Simulation summary

We ran scalar-relativistic MP2 on a single gas-phase pair of neutral N and Br atoms (lowest potential curve found, separated-atom asymptote set to zero) (remark: not checked against measurements; less sure, as one determinant describes the pair poorly) and found that its interaction energy (0.3 Å apart) is 2067.4 eV and its interaction energy (0.35 Å apart) is 1414.0 eV.

We ran PBEsol on TiO2 (rutile phase, 8-f.u. supercell, 1 Ti replaced with Ge) (monodomain epitaxial (001) film, misfit strain -2%, C2/m symmetry, a ≤ b in the ideal rutile setting, at 0 K and constant strain) (remark: the same calculation in r2SCAN+rVV10 missed its lab check; undoped rutile TiO2 comes out much too soft) and found that its lowest principal static permittivity is 116, its middle principal static permittivity is 119 and its highest principal static permittivity is 162.

When the band of the Hf-Cl stretch of Cl bonded to Hf (one mode per cell) at the reacting site after the step O-HfCl3* + NH3 → O-HfCl2(NH2)* + HCl (earlier: HfCl4 binds at O-H and loses Cl as HCl) on Q³ α-cristobalite SiO2(101) surface (4.9 SiOH nm⁻²) (cell area 1.6 nm²) is calculated with rev-vdW-DF2 (remark: not checked against measurements; the product may have lower forms; less sure, as it couples to atoms that were held), the infrared intensity (per cell, field normal to the surface) is 32 km/mol.

When the reaction SiHI3* → SiI3* + H* on Si-terminated tetragonal MoSi2(112) is calculated with harmonic transition-state theory on rev-vdW-DF2 (remark: this method missed its lab check on barriers; a pose with a barely broken bond is lower; further bonds break past the saddle), the log10 of the forward rate constant in s⁻¹ (200 °C) is 11.9, the log10 of the forward rate constant in s⁻¹ (300 °C) is 12.1 and the log10 of the forward rate constant in s⁻¹ (400 °C) is 12.3.

We ran PBEsol on ZrO2:(Y,Mo) in the polar Pca2₁ phase, on 12.5% and 6.25% of cation sites respectively (σ = 0, Zr26Y4Mo2O64 SQS (one configuration), homogeneous P reversal through P4_2/nmc) (remark: not checked against measurements; probably an upper bound) and found that its switching barrier is 16.8 meV per formula unit.

We ran PBEsol ΔSCF on r2SCAN+rVV10 geometries on a Br atom (bonded to Hf) of intact adsorbed HfBr4 on hydroxylated m-HfO2(-111) slab with 2.3 singly coordinated and 2.3 bridge-bonded OH groups per nm² of surface (θ = 0.76 nm⁻²) (remark: its lab check passed, but had no case like this; at best metastable, as a reacted form is lower; a bond of the surface opens) and found that its core-level Br 3d5/2 binding energy (from the vacuum level of the adsorbate-free surface, calibrated to one measured line) is 73.61 eV.

We ran r2SCAN-D4//ωB97X-D3(BJ) on the gas-phase reaction Al(CH3)3 + SiH(OSiH3)3 → AlH(CH3)2 + Si(CH3)(OSiH3)3 (second reactant: a molecular model of a hydride; surface modeled: silica) (remark: not checked against measurements) and found that its activation enthalpy at 298 K (from separated reactants, singlet path) is 59.9 kJ/mol.

When the reaction TaCl5* + H* → TaCl4* + HCl* on Al-terminated Al3Ta(110) is calculated with harmonic transition-state theory on optB88-vdW//rev-vdW-DF2 (remark: the same calculation in rev-vdW-DF2 missed its lab check on barriers; only an estimate, as no saddle converged), the log10 of the forward rate constant in s⁻¹ (200 °C, per site at unit coverages) is 3.3, the log10 of the forward rate constant in s⁻¹ (300 °C, per site at unit coverages) is 4.8 and the log10 of the forward rate constant in s⁻¹ (400 °C, per site at unit coverages) is 5.8.